Calculations on PbBi2Nb2S4 (space group R-3m) with r2SCAN+rVV10 yield a spectral bandwidth of optical hyperbolicity of 0.27 eV, a chroma of 4, a color coordinate L* of 75, an a* of -2, a b* value of -3 and a lowest plasma energy ħω_p over all polarisations of 2.36 eV. Calculations on NbPSe (space group Immm, orthorhombic) with r2SCAN+rVV10 yield a spectral bandwidth of optical hyperbolicity of 0.00 eV, a chroma of 4, a color coordinate L* of 74, an a* of -1, a b* value of -4 and a lowest plasma energy ħω_p over all polarisations of 2.29 eV. With r2SCAN, we obtain for ZrNiAl (space group P-62m) a spectral bandwidth of optical hyperbolicity of 0.29 eV, a chroma of 3, a color coordinate L* of 80, an a* of -2, a b* value of 2 and a lowest plasma energy ħω_p over all polarisations of 1.14 eV. Calculations on CuCdSb (space group F4̄3m, cubic) with r2SCAN yield a spectral bandwidth of optical hyperbolicity of 0.00 eV, a chroma of 8, a color coordinate L* of 83, an a* of -7, a b* value of -3 and a lowest plasma energy ħω_p over all polarisations of 4.98 eV. With r2SCAN, we obtain for AgSn₆As₂P (space group R3̄m, rhombohedral) a spectral bandwidth of optical hyperbolicity of 0.00 eV, a chroma of 1, a color coordinate L* of 91, an a* of 0.00, a b* value of 1 and a lowest plasma energy ħω_p over all polarisations of 5.94 eV. With r2SCAN, we obtain for BaPt₂B₂ (space group I4/mmm, tetragonal) a spectral bandwidth of optical hyperbolicity of 0.00 eV, a chroma of 1, a color coordinate L* of 72, an a* of 1, a b* value of -1 and a lowest plasma energy ħω_p over all polarisations of 3.50 eV. Calculations on CaRh2Si2 (space group I4/mmm) with r2SCAN yield a spectral bandwidth of optical hyperbolicity of 0.00 eV, a chroma of 9, a color coordinate L* of 75, an a* of 0.00, a b* value of 9 and a lowest plasma energy ħω_p over all polarisations of 4.15 eV. With r2SCAN, we obtain for Mo2ReSiC (space group Cmcm) a spectral bandwidth of optical hyperbolicity of 0.00 eV, a chroma of 4, a color coordinate L* of 80, an a* of 0.00, a b* value of 4 and a lowest plasma energy ħω_p over all polarisations of 2.76 eV. Calculations on ScIr₇ (space group Fm3̄m, cubic) with r2SCAN yield a spectral bandwidth of optical hyperbolicity of 0.00 eV, a chroma of 2, a color coordinate L* of 87, an a* of 0.00, a b* value of 2 and a lowest plasma energy ħω_p over all polarisations of 7.38 eV. Calculations on Li₄PdPt₃ (space group P6̄m2, hexagonal) with r2SCAN yield a spectral bandwidth of optical hyperbolicity of 1.48 eV, a chroma of 4, a color coordinate L* of 81, an a* of 0.00, a b* value of 4 and a lowest plasma energy ħω_p over all polarisations of 3.33 eV. With r2SCAN, we obtain for AuSb₈ (space group P3̄m1, trigonal) a spectral bandwidth of optical hyperbolicity of 0.00 eV, a chroma of 1, a color coordinate L* of 93, an a* of -1, a b* value of 0.00 and a lowest plasma energy ħω_p over all polarisations of 3.43 eV. With r2SCAN, we obtain for ScNiP (space group P-6m2) a spectral bandwidth of optical hyperbolicity of 0.00 eV, a chroma of 17, a color coordinate L* of 73, an a* of 2, a b* value of 17 and a lowest plasma energy ħω_p over all polarisations of 4.15 eV. Calculations on KGa₂Sn₂ (space group I4/mmm, tetragonal) with r2SCAN yield a spectral bandwidth of optical hyperbolicity of 1.03 eV, a chroma of 10, a color coordinate L* of 74, an a* of 1, a b* value of -10 and a lowest plasma energy ħω_p over all polarisations of 2.30 eV. With r2SCAN, we obtain for ThCu₂Sn₂ (space group P4/nmm, tetragonal) a spectral bandwidth of optical hyperbolicity of 0.00 eV, a chroma of 2, a color coordinate L* of 79, an a* of -1, a b* value of 2 and a lowest plasma energy ħω_p over all polarisations of 1.71 eV. Calculations on YAsS (space group P4/nmm, tetragonal) with r2SCAN yield a spectral bandwidth of optical hyperbolicity of 0.93 eV, a chroma of 27, a color coordinate L* of 73, an a* of 9, a b* value of 26 and a lowest plasma energy ħω_p over all polarisations of 0.38 eV. With r2SCAN, we obtain for Sc3TaC2 (space group R-3m) a spectral bandwidth of optical hyperbolicity of 0.00 eV, a chroma of 15, a color coordinate L* of 72, an a* of 0.00, a b* value of 15 and a lowest plasma energy ħω_p over all polarisations of 1.93 eV.